Simulation summary

Task: estimate the r²SCAN + SOC result for CdCu₂GeSe₂S₂ (Fmm2) (remark: The undoped crystal's own electrons and holes change the coefficient by 10 μV/K or more up to 10¹⁸ per cm³ at 600 K and up to 10¹⁹ at 900 K, and the second set's often at heavier doping and lower temperature too. Those values, of which some even have their sign reversed, hang on the gap, and on giving electrons and holes the same relaxation time. r2SCAN usually makes a gap too narrow. HSE06 gives these bands a gap of 1.19 eV).
Answer: undoped conductivity over relaxation time (300 K) 0.00018 ×10¹⁸ per Ω m s, undoped conductivity over relaxation time (600 K) 0.053 ×10¹⁸ per Ω m s and undoped conductivity over relaxation time (900 K) 0.43 ×10¹⁸ per Ω m s

Q: What does r²SCAN + SOC give for negative charge carriers (e⁻) in Y₆SeO₁₂ (R3̄)?
A: The Seebeck coefficient at 900 K (doping 1e+18 per cm³) is -656 μV/K, the Seebeck coefficient at 900 K (doping 1e+19 per cm³) is -459 μV/K, the Seebeck coefficient at 900 K (doping 1e+20 per cm³) is -265 μV/K and the Seebeck coefficient at 900 K (doping 1e+21 per cm³) is -100 μV/K.

Task: estimate the DFT (r2SCAN) result for monoclinic potassium erbium tungstate (at 300 K).
Answer: median free path (heat carriers) 14 nm, median speed (heat carriers) 2.3 km/s and median lifetime (heat carriers) 6.0 ps

Q: What does r²SCAN + SOC give for p-type carriers in MoSr₂O₅ (P1) (remark: The holes are so heavy that they may hop rather than move in bands, which the calculation assumes)?
A: The Seebeck coefficient at 900 K (doping 1e+18 per cm³) is 856 μV/K, the Seebeck coefficient at 900 K (doping 1e+19 per cm³) is 657 μV/K, the Seebeck coefficient at 900 K (doping 1e+20 per cm³) is 459 μV/K and the Seebeck coefficient at 900 K (doping 1e+21 per cm³) is 260 μV/K.

Task: estimate the DFT (r2SCAN) result for yttrium oxyselenide (P3̄m1) (at 300 K).
Answer: cubic forces at classical thermal displacements percent of harmonic 14, four phonon percent of heat carrying phonons scattering 5 and tunnelling percent of conductivity 1

Task: estimate the r²SCAN+rVV10 and r²SCAN result for PrRb₂Cl₅ (Pnma).
Answer: electron Frohlich coupling 8.63 and mean longitudinal polar phonon 24 meV

Task: estimate the HSE06 + SOC result for negative charge carriers (e⁻) in GaInBa₂O₅ (Imma).
Answer: highest power factor over relaxation time (300 K) 2.2 ×10¹⁰ W/(m K² s), highest power factor over relaxation time (600 K) 6.2 ×10¹⁰ W/(m K² s) and highest power factor over relaxation time (900 K) 11 ×10¹⁰ W/(m K² s)

Q: What does DFT (r2SCAN) give for NaCaSiO₄H (P2₁)?
A: The theoretical least direct gap is 5.24 eV.

Q: What does r²SCAN + SOC give for p-type carriers in GaMg₂CuS₄ (I4̄2m)?
A: The highest power factor over relaxation time (300 K) is 17 ×10¹⁰ W/(m K² s), the highest power factor over relaxation time (600 K) is 26 ×10¹⁰ W/(m K² s) and the highest power factor over relaxation time (900 K) is 29 ×10¹⁰ W/(m K² s).

Task: estimate the r²SCAN+U result for NiFe₂P₂O₈ (P2₁/c).
Answer: mean phonon frequency (Ni) 217 cm-1, mean phonon frequency (Fe) 199 cm-1, mean phonon frequency (P) 636 cm-1 and mean phonon frequency (O) 515 cm-1

Q: What does DFT (r2SCAN) give for BeAg₂SiS₄ (I4̄)?
A: The mean longitudinal polar phonon is 45 meV.

Task: estimate the DFT (r2SCAN) result for Sr3GeN3 (R-3).
Answer: energy of formation -0.8 eV/atom

Q: What does HSE06 + SOC give for p-type carriers in NbCu₂KS₄ (Ama2)?
A: The Seebeck coefficient at 600 K (doping 1e+18 per cm³) is 724 μV/K, the Seebeck coefficient at 600 K (doping 1e+19 per cm³) is 525 μV/K, the Seebeck coefficient at 600 K (doping 1e+20 per cm³) is 330 μV/K and the Seebeck coefficient at 600 K (doping 1e+21 per cm³) is 150 μV/K.

Task: estimate the DFT (r2SCAN) result for Cu₂BaAs₂ (I4/mmm) (remark: In frozen waves, with the same functional and other k-points, the mode nearest to the one at 37i cm⁻¹ lies at 26, so that frequency is doubtful).
Answer: bulk modulus 60 GPa

Q: What does DFT (r2SCAN) give for Mo₃InSe₃ (P6₃/m)?
A: The highest mode slope is 1.9 cm-1/GPa, the highest mode Gruneisen parameter is 0.20, the least Gruneisen parameter of modes from 50 cm-1 is 0.02 and the bulk modulus is 30 GPa.

Q: What does r²SCAN + SOC give for Ag2CuPO4 (P1) (remark: The undoped crystal's own electrons and holes change the coefficient by 10 μV/K or more up to 10¹⁹ per cm³ at 600 K and up to 10²⁰ at 900 K, and the second set's often at heavier doping and lower temperature too. Those values, of which some even have their sign reversed, hang on the gap, and on giving electrons and holes the same relaxation time. r2SCAN usually makes a gap too narrow. HSE06 gives these bands a gap of 1.60 eV)?
A: The undoped Seebeck coefficient (best conducting, 600 K) is -399 μV/K, the undoped Seebeck coefficient (best conducting, 900 K) is -303 μV/K, the undoped Seebeck coefficient (second, 600 K) is -309 μV/K, the undoped Seebeck coefficient (second, 900 K) is -248 μV/K, the undoped Seebeck coefficient (third, 600 K) is -376 μV/K and the undoped Seebeck coefficient (third, 900 K) is -311 μV/K.

Q: What does DFT (r2SCAN) give for BiCuNiS3 (P212121) (at 300 K)?
A: The cubic forces at classical thermal displacements percent of harmonic is 20, the four phonon percent of heat carrying phonons scattering is 10 and the tunnelling percent of conductivity is 5.

Task: estimate the r²SCAN+U and HSE06 result for WMnMg₂O₆ (R3).
Answer: strongest infrared line 486 cm-1, strongest infrared line's intensity 2003 km/mol, total infrared intensity 9435 km/mol and highest polar longitudinal frequency 808 cm-1

Task: estimate the r²SCAN+rVV10 and r²SCAN result for Sr₃BaS₄ (Cmmm).
Answer: strongest infrared line 170 cm-1, strongest infrared line's intensity 633 km/mol, total infrared intensity 2830 km/mol and highest polar longitudinal frequency 286 cm-1

Task: estimate the r²SCAN + SOC result for negative charge carriers (e⁻) in Sr₃Ba₃Sb₂N₂ (P6₃/mmc) (remark: The undoped crystal's own electrons and holes change the coefficient by 10 μV/K or more up to 10¹⁸ per cm³ at 900 K, and the second set's often at heavier doping and lower temperature too. Those values hang on the gap, and on giving electrons and holes the same relaxation time. r2SCAN usually makes a gap too narrow. HSE06 gives these bands a gap of 1.25 eV).
Answer: Seebeck coefficient at 900 K (doping 1e+18 per cm³) -595 μV/K, Seebeck coefficient at 900 K (doping 1e+19 per cm³) -452 μV/K, Seebeck coefficient at 900 K (doping 1e+20 per cm³) -262 μV/K and Seebeck coefficient at 900 K (doping 1e+21 per cm³) -104 μV/K

Q: What does DFT (r2SCAN) give for A15 IrNb₃ (at 600 K)?
A: The median free path (heat carriers) is 28 nm, the median speed (heat carriers) is 2.6 km/s and the median lifetime (heat carriers) is 12 ps.

Task: estimate the DFT (r2SCAN) result for zircon-type NbBO₄ (at 600 K).
Answer: median free path (heat carriers) 34 nm, median speed (heat carriers) 4.9 km/s and median lifetime (heat carriers) 7.3 ps

Task: estimate the DFT (r2SCAN) result for AgGaGeO4 (I-4) (remark: signs depend on the cell's orientation).
Answer: electrons' part of the Pockels coefficient (r13) -0.33 pm/V, electrons' part of the Pockels coefficient (r41) -0.58 pm/V, electrons' part of the Pockels coefficient (r63) -0.57 pm/V and electrons' part of the Pockels coefficient (r51) -0.34 pm/V

Task: estimate the DFT (r2SCAN) result for boron carbide (Cm).
Answer: band edge's slope at 300 K (valence edge at a fixed lattice) 0.10 meV/K, band edge's zero point shift (valence edge at a fixed lattice) 101 meV and band edge's shift at 300 K (valence edge at a fixed lattice) 112 meV